DFT results

formula; symmetry; system; method; result
MnRh2Al3; P4/mmm; (110) surface, 8.3 Å film; HSEsol; computed bandgap 0.00 eV
ZrBrCl; No. 160; 2D sheet, 1 layer thick; DFT-LDA; direction-averaged hole mass mh (harmonic mean) 0.437 m0
Ag₂SiS₃; No. 36; (100) facet, 5.7 Å thick; DFT (PBEsol); VBM depth below vacuum 5.66 eV
Ag₂InGaTe₄; No. 121; (100) facet, 9.4 Å thick; r2SCAN+D3(BJ)-ATM; VBM depth below vacuum 4.91 eV